Q: What does harmonic transition-state theory on r2SCAN+rVV10//rev-vdW-DF2 give for the reaction chain-C6* → CCCC* + C2* on Ru(10-15) (chain-C6: a chain of bare carbon atoms) (remark: the same calculation in rev-vdW-DF2 missed its lab check on barriers)?
A: The log10(kf/s⁻¹) at 200 °C is 3.5, the log10(kf/s⁻¹) at 300 °C is 5.2, the log10(kf/s⁻¹) at 400 °C is 6.4 and the log10 kb (s⁻¹ per site, unit coverages) at 300 °C is -3.0.